Simulation summary

ωB97M-V/SMD//B3LYP-D4 with no outer waters gives the aqueous conversion of [Ce(H2PO4)(H2O)7]²⁺ (square antiprismatic, doublet, ligand bound by 1 phosphoryl O, protonated at phosphoryl O ×2) to [Ce(H2PO4)(H2O)8]²⁺ (capped square antiprismatic, doublet, ligand bound by 1 phosphoryl O, protonated at phosphoryl O ×2) (balanced by liquid water; ligand, in any protonation state: phosphate) (remark: not checked against measurements) a standard-state Gibbs free energy change (25 °C) of 6.8 kJ/mol.